Calculated properties

optB86b-vdW gives WSTe [R3m] a calculated band gap E<sub>g</sub> of 0.63 eV. PBE gives Mg<sub>2</sub>N<sub>4</sub>SiSn [Pc, monoclinic] a calculated band gap E<sub>g</sub> of 2.22 eV.